| compound | symmetry | case | method | remark | result | expt. |
|---|---|---|---|---|---|---|
| amorphous InGaZnO4 of low density (5.24 g/cm³) | - | Zn atom (bonded to 4 O; 3.69 Å from the defect) at interstitial H (charge -1; as H on metal; nearest metals In at 1.8 Å, In at 2.9 Å, Zn at 3.3 Å, In at 3.4 Å and Zn at 3.5 Å) | DFT-r2SCAN | not checked against measurements; a learned potential made the glass; usually not the lowest form at this charge; without the cell's charged background, about 0.2 eV higher per unit of positive charge; with the core hole its sign may differ | initial-state Zn 1s binding-energy shift (relative to its element's mean in the defect-free film) -0.30 eV; initial-state Zn 1s binding-energy shift (relative to the same atom without the defect) -0.08 eV | - |
| the reaction Hf(N(CH3)2)4* → Hf(CH3NCH2)(N(CH3)2)3* + H* on Hf/N-terminated HfN(100) | - | - | harmonic transition-state theory on r2SCAN+rVV10//rev-vdW-DF2 | the same calculation in rev-vdW-DF2 missed its lab check on barriers; the program warned about an electronic state; the barrier may be too low, as DFT didn't follow the whole path | log10 of the forward rate constant in s⁻¹ (200 °C) 10.6; log10 of the forward rate constant in s⁻¹ (300 °C) 10.9; log10 of the forward rate constant in s⁻¹ (400 °C) 11.1; log10 of the backward rate constant in s⁻¹ (300 °C, per site at unit coverages) 0.8; log10 of the reaction probability per collision from the gas (300 °C) 0.0 | - |
| electron-attachment-induced cleavage of vapor-phase GaI2 into neutral GaI and the atomic iodine anion | - | - | CCSD(T)//ωB97X-D3(BJ) | not checked against measurements | thermochemical threshold energy at 0 K -1.97 eV | - |
| BN | F-43m | S on N's site | DD-RSH-CAM + a hydrogenic model with r2SCAN's band mass | this method missed its lab check | transition level above valence band (+1/0) 6.43 eV; transition level below conduction band (+1/0) 0.11 eV | BN (cubic, F-43m): defect level below the conduction band 0.32 eV (single crystal, for S, donor, activation energy) |
| wurtzite aluminium nitride | - | (v_{N}–H_{i}) defect complex, charge -1, spin 1/2, about C1 symmetry, nucleus: N with 4 Al at 1.87 to 1.92 Å, 4.8 Å from the atom with the most spin | r2SCAN on HSE06 geometries | - | quadrupole coupling eQVzz/h of ¹⁴N -0.14 MHz; net spin on the atom (in its Voronoi cell) 0.050 electrons | - |
| fragmentation of gaseous Se(NCO)2 into Se(NCO) and NCO⁻ upon electron capture | - | - | r2SCAN-D4//ωB97X-D3(BJ) | not checked against measurements | thermochemical threshold energy at 0 K -0.97 eV | - |
| Sc-doped wurtzite AlN with Sc on 25% of cation sites | - | (0001) film, -2% biaxial strain, Al36Sc12N48 SQS cell, homogeneous polarization switching via the h-BN-like structure | DFT-r2SCAN | the same calculation in r2SCAN+rVV10 missed its lab check; real films switch at far lower fields | intrinsic coercive field from the path's steepest slope (forward) 35.7 MV/cm; intrinsic coercive field from the path's steepest slope (backward) 35.4 MV/cm | - |
| wurtzite zinc(II) oxide | - | point defect Sb_{Zn}, charge +2, spin 1/2, about C3v symmetry, nucleus: Zn with 4 O at 1.93 to 2.08 Å, 3.35 Å from the atom with the most spin, mean of 6 alike | DFT-HSE06 | this charge is never the stable one; the isotropic part lacks core polarization | principal ⁶⁷Zn hyperfine value (smallest in size) 1.79 MHz; principal ⁶⁷Zn hyperfine value (middle in size) 1.85 MHz; principal ⁶⁷Zn hyperfine value (largest in size) 2.96 MHz | - |
| the gas-phase dissociative electron attachment e⁻ + WFCl4 → WCl4 + F⁻ | - | - | r2SCAN-D4//ωB97X-D3(BJ) | not checked against measurements | thermochemical threshold energy at 0 K 1.21 eV | - |
| Ge(OMe)4 adsorbed on bare Cu(111) | - | coverage 1.14 per nm², reacted: split into GeC3H9O3 (on Cu) and CH3O (on Cu), 1 Ge-O bond opened | vdW-DF2 | the same calculation in r2SCAN+rVV10 missed its lab check; other products may be lower | reactive adsorption energy from the gas (negative if exothermic) -1.40 eV | - |
| Si–O bond cleavage in Si(OH)3-OH by F⁻ in aqueous solution | - | 3 additional explicit H₂O, etchant at 1 mol L⁻¹, associative reaction path | r2SCAN-D4/SMD//B3LYP-D4 | this method missed its lab check | Gibbs energy of the reactant complex relative to the separated reactants (25 °C) 0.5 kJ/mol; Gibbs energy of the first transition state relative to the separated reactants (Si-F forms, 25 °C) 32.0 kJ/mol; Gibbs energy of the intermediate relative to the separated reactants (adduct, 25 °C) 26.5 kJ/mol; Gibbs energy of the second transition state relative to the separated reactants (Si-O breaks and 2 H transfers, 25 °C) 61.9 kJ/mol; Gibbs energy of the product complex relative to the separated reactants (25 °C) 14.3 kJ/mol | - |
| CH2 on Ru(0001) | - | - | r2SCAN+rVV10//rev-vdW-DF2 | the same calculation in rev-vdW-DF2 missed its lab check | formation energy (against CH4(g) and H2(g)) 0.37 eV | - |
| the aqueous cleavage of the Si-O bond of Si(OH)3-OGe(OH)3 (a cluster model of SiGe's oxide) by acid hydrolysis with H3O⁺ | - | 3 further explicit waters, etchant at 1 mol/L, associative path | ωB97M-V/SMD//B3LYP-D4 | this method missed its lab check; in ωB97M-V/SMD it lies below a neighboring minimum, so is no barrier from that side; probably too high, as the hydronium must stay beside the bond | Gibbs energy of the second transition state relative to the separated reactants (H transfer, 25 °C) 73.6 kJ/mol; Gibbs energy of the third transition state relative to the separated reactants (Si-O breaks, 25 °C) 81.0 kJ/mol | - |
| ZnO (P63mc) at a doping level of 2.6×10²¹ cm⁻³ (6.25% substitution of Zn by Lu) | - | neutral dopants arranged periodically, fixed undoped r2SCAN cell, without spin-orbit interaction | LAK on r2SCAN geometries | the same calculation in HSE06 missed its lab check | optical effective mass along c (undoped host with as many electrons in rigid bands) 0.567 m_e; optical effective mass perpendicular to c (undoped host with as many electrons in rigid bands) 0.586 m_e | - |
| gas-phase reaction Ga(OEt)3 → Ga(OH)(OEt)2 + C2H4 | - | - | CCSD(T)//PBE0-D3(BJ) | not checked against measurements | activation enthalpy at 298 K (one step) 259.8 kJ/mol | - |
| amorphous indium zinc oxide with an atomic In:Zn ratio of 1:1 | - | Zn atom (bonded to 5 O; 2.51 Å from the defect) at interstitial H (charge +1; as a hydroxyl; nearest metals Zn at 2.2 Å, Zn at 2.4 Å, Zn at 2.5 Å, In at 2.6 Å and In at 2.7 Å) | HSE06 on r2SCAN geometries | such values missed their lab check; a learned potential made the glass; includes a lasting rearrangement of the glass | quadrupole coupling C_Q of ⁶⁷Zn 12.1 MHz | - |
| gas-phase reaction Hf(CH3O)3Cp + cyclo[OSiH2OSiH2OSiH2] → Hf(OSiH2OSiH2OSiH2(cyclo[CHCHCHCHCH]))(CH3O)3 | - | second reactant: a molecular model of a siloxane ring of three Si; surface modeled: silica | ωB97M-V//ωB97X-D3(BJ) | - | Eckart tunneling factor at the highest transition state (100 °C) 1; Eckart tunneling factor at the highest transition state (200 °C) 1; Eckart tunneling factor at the highest transition state (300 °C) 1; Eckart tunneling factor at the highest transition state (400 °C) 1 | - |
| Ca2InPt2 | C2/c | crystal structure from r²SCAN, cell edges b, c, a in order of increasing length | r2SCAN + Boltzmann transport with a constant mean free path | not checked against measurements | transverse orbital magnetoresistance Δρ/ρ (averaged over three axes, with field times mean free path at 100 T nm) 3.1 %; transverse orbital magnetoresistance Δρ/ρ (averaged over three axes, with field times mean free path at 1000 T nm) 58 %; longitudinal orbital magnetoresistance Δρ/ρ (averaged over three axes, with field times mean free path at 100 T nm) 1.5 %; longitudinal orbital magnetoresistance Δρ/ρ (averaged over three axes, with field times mean free path at 1000 T nm) 29 % | - |
| the aqueous cleavage of the Si-Si bond of SiH(NH2)2-SiH3 (a cluster model of silicon-rich nitride) by HF2⁻ | - | 3 further explicit waters, etchant at 1 mol/L, associative path | PBE0-D3(BJ)/SMD//B3LYP-D4 | this method missed its lab check; probably overstates the barrier, as another protonated group would leave first | Gibbs energy barrier at 25 °C (largest rise from the reactants or any minimum reached first) 65.2 kJ/mol; log10 of the Eyring rate per bond in s⁻¹ (25 °C, 1 mol/L of etchant) 1.4 | - |
| coherent, periodic (111) multilayer of perovskite-phase SrTiO3 and SrZrO3 | - | alternating 1 and 3 cation layers, zero stress, space group P21/c, pseudocubic axes with a ≤ b ≤ c | DFT (LDA) | the same calculation in PBEsol on the r2SCAN+rVV10 structure missed its lab check | optical permittivity along a 5.00; optical permittivity along b 5.01; optical permittivity along c 5.01 | - |
| bare Ru(0001) versus methylated amorphous SiO2 (SiOCH model) with 2.8 Si-CH3 per nm² and 1.4 OH per nm² | - | initial uptake of RuO4 after the inhibitor aniline (100 Pa; a full layer wherever it stays), P_prec = 10 Pa | transition-state theory on rev-vdW-DF2//r2SCAN+rVV10 (no better than guessing on published processes) | this method missed its lab check on sticking probabilities; first steps on ideal surfaces, not a film's selectivity; one patch of a glass that a learned potential made; the slab may have a lower form; this approach missed its lab check on selectivity; uptake on Ru(0001) may be too high; uptake on SiOCH is rough | log10 of the uptake rate on Ru(0001) over that on SiOCH (150 °C) 13.8; log10 of the uptake rate on Ru(0001) over that on SiOCH (250 °C) 11.9; log10 of the uptake rate on Ru(0001) over that on SiOCH (350 °C) 10.6 | - |
| gas-phase reaction TaCl4(NEtMe) → TaCl3(NEtMe) + Cl | - | - | ωB97M(2)//PBE0-D3(BJ) | - | bond dissociation enthalpy at 298 K 367.4 kJ/mol | - |
| initially bare CoSi2(111), ending in a Si-Co-Si trilayer, after adsorbing 24.6 H per nm² | - | removal of one surface atom as CoH(g), 1.10 nm² cell | rev-vdW-DF2//r2SCAN+rVV10 | not checked against measurements; a rebuilt layer, which a real surface needn't reach; an upper bound | removal energy (at the easiest site found, with any ligands taken from the surface) 4.86 eV | - |
| pair of neutral Cu and Zr atoms in vacuum | - | lowest state found, E_int/Vnn, with Vnn the nuclear repulsion energy | scalar-relativistic r2SCAN | not checked against measurements | screening function (0.6 Å apart) 0.0367; screening function (0.7 Å apart) 0.0231; screening function (0.8 Å apart) 0.0150 | - |
| bare (100) face of TiN | - | reaction MoCl5 → MoCl4* + Cl* at a full inhibitor layer of hexanethiol (bound by HexSH → C6H13S* + ½ H2; 5.6 per nm²), less one molecule per cell,, supercell area of 1.78 nm² | r2SCAN+rVV10 | not checked against measurements; from a constrained structure, not a true saddle; the inhibitors move aside, over an unknown barrier; the top may be a constrained point on the way into the layer | transition-state energy (relative to the separated reactants) -0.93 eV; shift of the transition-state energy by the inhibitor (inhibited less uninhibited surface, each at its best site) 4.70 eV | - |
| In3AlAs4 | P-43m | W on In's site, an ordered alloy | r2SCAN+rVV10 | - | distance from the W atom to its nearest neighbour, As (charge +2) 2.44 Å; displacement of the W atom from the lattice site (charge +2) 0.01 Å; distance from the W atom to its nearest neighbour, As (charge +1) 2.47 Å; displacement of the W atom from the lattice site (charge +1) 0.01 Å | - |
| SiH4 on Rh(111) with 4.0 preadsorbed Cl atoms per nm² | - | A = 1.01 nm² | r2SCAN+rVV10//rev-vdW-DF2 | the same calculation in rev-vdW-DF2 missed its lab check on clean surfaces; an adsorbed state may be short-lived; it may split as it lands; the slab's lower magnetic state isn't used | adsorption energy (negative if bound) -0.61 eV | - |
| elementary step ScI3* + AlH2* → AlH2I* + ScI2* on Al/Sc-terminated Al3Sc(111) | - | - | r2SCAN+rVV10//rev-vdW-DF2 | the same calculation in rev-vdW-DF2 missed its lab check | activation barrier from the separately adsorbed reactants 1.38 eV | - |
| In-Ga-Zn oxide (amorphous, 4:1:1 metal atomic ratio) | - | Ga atom (bonded to 5 O; 2.70 Å from the defect) at interstitial H (charge +1; as a hydroxyl; nearest metals In at 2.7 Å, Ga at 2.7 Å, In at 2.7 Å, In at 2.8 Å and In at 2.9 Å) | DFT-r2SCAN | such values missed their lab check; a learned potential made the glass | quadrupole coupling C_Q of ⁷¹Ga -15.6 MHz; field-gradient asymmetry η 0.63 | - |
| bare (110) face of RuAl | - | surface Ru atom (bonded to H, 6 Al and 4 Ru; level with the adsorbate-free surface's top heavy atom; one of 2 alike) beside reacted SiH3Cl (split into SiH (on Ru), 2 × H (on Ru) and Cl (on Al and Ru)), at a coverage of 1.00/nm² | PBEsol ΔSCF on r2SCAN+rVV10 geometries | its lab check passed, but had no case like this; other products may be lower | core-level Ru 3d5/2 binding-energy shift (relative to the substrate's own line) -0.06 eV | - |
| α-AlF3(01-12) at its sixfold site | - | ligand transfer F* + Al(CH3)3 → CH3* + AlF(CH3)2, which hands CH3 to a top Al atom (originally bonded to 6 F), 1.92 nm² cell | r2SCAN+rVV10 | this method missed its lab check on barriers; a higher saddle may lie on the way; a lower path may exist; much of the barrier may be the way back from a partly reacted state; the saddle may be that of another motion | activation barrier (from the adsorbed state) 1.71 eV; transition-state energy (relative to the separated reactants) -0.23 eV; reverse barrier (from the adsorbed products) 1.82 eV; overall barrier (largest rise from any state to a later one, desorption included) 2.04 eV | - |
| O vacancy in the vicinity of the a-In3GaZn2O8/a-Al2O3 interface | - | distance to interface 2 = 2.8 Å, in a-In3GaZn2O8, nearest neighbors 1 × Ga, 1 × In, 1 × Zn | DFT-r2SCAN | one site in one model; one charge is only metastable; includes a wider rearrangement of the stack; not converged with the cell's size; a lower structure may be missing; the same calculation in HSE06 missed its lab check | transition level above valence band of amorphous In3GaZn2O8 (+2/+1) 2.19 eV | - |